B2GP-PLYP-D3(BJ)//ωB97X-D3(BJ) predicts that the gas-phase ion-pair formation e⁻ + SeCl(OEt) → Se(OEt)⁺ + Cl⁻ + e⁻ (remark: not checked against measurements) has a reaction threshold energy from thermochemistry at 0 K of 7.54 eV.